DFT results

* vacant C site near the interface of SiO2 on 4H-SiC(1-100), 2.1 Å inside the 4H-SiC as measured from interface 2, site with 4 bonds to Si: r2SCAN (remark: one site in one model; shallow levels aren't counted; the defect moves or rebonds away from this site) lowest-formation-energy charge state with the Fermi level at the valence band edge of 4H-SiC 2 e, lowest-formation-energy charge state at the 4H-SiC conduction band minimum -2 e